{"formula": "monoclinic Ac1 Bi3 S6", "sg": "P21/m", "case": "interstitial sulfur", "xc": "HSE06 hybrid DFT", "remark": "further charges may be stable", "(4+/2+) defect level above the top of the valence band [eV]": 0.34, "(4+/2+) defect level below the bottom of the conduction band [eV]": 1.70, "(2+/0) defect level above the top of the valence band [eV]": 0.89, "(2+/0) defect level below the bottom of the conduction band [eV]": 1.15, "(0/2−) defect level above the top of the valence band [eV]": 1.63, "(0/2−) defect level below the bottom of the conduction band [eV]": 0.41}
{"formula": "Li3BS3", "sg": "Pnma", "case": "Si on B's site", "xc": "r2SCAN with HSE06 band edges", "(+/0) defect level above the top of the valence band [eV]": 1.97, "(+/0) defect level below the bottom of the conduction band [eV]": 2.17, "(0/−) defect level above the top of the valence band [eV]": 2.84, "(0/−) defect level below the bottom of the conduction band [eV]": 1.29}
{"formula": "monoclinic Cs2 N12 Pd1", "sg": "P21/c", "case": "oxygen atom occupying a nitrogen lattice site, 4e site (0.23, 0.52, 0.08)", "xc": "HSE06 hybrid DFT", "(+/0) defect level above the top of the valence band [eV]": 1.59, "(+/0) defect level below the bottom of the conduction band [eV]": 1.41, "(0/−) defect level above the top of the valence band [eV]": 1.99, "(0/−) defect level below the bottom of the conduction band [eV]": 1.01}
{"formula": "cubic ordered Mg0.75Zn0.25S", "sg": "P-43m", "case": "aluminum atom occupying a magnesium lattice site", "xc": "HSE06 hybrid DFT", "(+/0) defect level above the top of the valence band [eV]": 4.02, "(+/0) defect level below the bottom of the conduction band [eV]": 0.08}
{"formula": "Zr5Ti7O24", "sg": "Pc", "case": "Nb on Ti's site, site 2a at 0.35 0.08 0.75", "xc": "r2SCAN with HSE06 band edges", "(+/0) defect level above the top of the valence band [eV]": 4.11, "(+/0) defect level below the bottom of the conduction band [eV]": 0.73}
{"formula": "orthorhombic Ag2SO4", "sg": "Fddd", "case": "F on O's site", "xc": "r2SCAN with HSE06 band edges", "(+/−) defect level above the top of the valence band [eV]": 1.74, "(+/−) defect level below the bottom of the conduction band [eV]": 1.27}
{"formula": "rhombohedral O16 Sr2 Zr7", "sg": "R-3", "case": "interstitial zirconium", "xc": "r2SCAN with HSE06 band edges", "remark": "further charges may be stable", "(4+/3+) defect level above the top of the valence band [eV]": 3.59, "(4+/3+) defect level below the bottom of the conduction band [eV]": 2.08, "(3+/2+) defect level above the top of the valence band [eV]": 3.64, "(3+/2+) defect level below the bottom of the conduction band [eV]": 2.03, "(2+/+) defect level above the top of the valence band [eV]": 4.17, "(2+/+) defect level below the bottom of the conduction band [eV]": 1.50}
{"formula": "ZnSc2S4", "sg": "Fd-3m", "case": "Zn on Sc's site", "xc": "r2SCAN with HSE06 band edges", "(+/0) defect level above the top of the valence band [eV]": 0.10, "(+/0) defect level below the bottom of the conduction band [eV]": 1.47, "(0/−) defect level above the top of the valence band [eV]": 0.24, "(0/−) defect level below the bottom of the conduction band [eV]": 1.33}
{"formula": "stannite Cu2HgSiTe4", "case": "fluorine atom occupying a tellurium lattice site", "xc": "HSE06 hybrid DFT", "(+/0) defect level above the top of the valence band [eV]": 0.84, "(+/0) defect level below the bottom of the conduction band [eV]": 0.00}
{"formula": "orthorhombic Ca1 Ge1 Mg1", "sg": "Pnma", "case": "vacant calcium site", "xc": "HSE06 hybrid DFT", "(0/−) defect level above the top of the valence band [eV]": 0.00, "(0/−) defect level below the bottom of the conduction band [eV]": 0.29, "(−/2−) defect level above the top of the valence band [eV]": 0.02, "(−/2−) defect level below the bottom of the conduction band [eV]": 0.27}
{"formula": "β-Si3N4", "sg": "P63/m", "case": "oxygen interstitial defect", "xc": "r2SCAN meta-GGA", "(+/0) defect level above the top of the valence band [eV]": -0.55}
{"formula": "Sr6SeS5", "sg": "C2/m", "case": "La on Sr's site, site 4i at 0.25 0 0.75", "xc": "HSE06 hybrid DFT", "(+/0) defect level above the top of the valence band [eV]": 3.30, "(+/0) defect level below the bottom of the conduction band [eV]": 0.05}
{"formula": "tetragonal Al1 Cu2 In1 Te4", "sg": "I-42m", "case": "magnesium atom occupying an aluminum lattice site", "xc": "r2SCAN+rVV10 with HSE06 band edges", "(0/−) defect level above the top of the valence band [eV]": 0.05, "(0/−) defect level below the bottom of the conduction band [eV]": 1.15}
{"formula": "chalcopyrite CuGaTe2", "case": "nickel atom occupying a copper lattice site", "xc": "DD-RSH-CAM", "(+/0) defect level above the top of the valence band [eV]": 0.81, "(+/0) defect level below the bottom of the conduction band [eV]": 0.93}
{"formula": "trigonal Mo1 S1 Se1", "sg": "P-3m1", "case": "fluorine atom occupying a selenium lattice site", "xc": "HSE06 hybrid DFT", "(+/0) defect level above the top of the valence band [eV]": 0.36, "(+/0) defect level below the bottom of the conduction band [eV]": 0.90}
{"formula": "monoclinic Bi1 Ga1 Te1", "sg": "Cm", "case": "fluorine atom occupying a tellurium lattice site, 2a position with (x, y, z) = (0.25, 0, 0.68)", "xc": "HSE06 hybrid DFT", "(+/−) defect level above the top of the valence band [eV]": 0.85, "(+/−) defect level below the bottom of the conduction band [eV]": 0.64}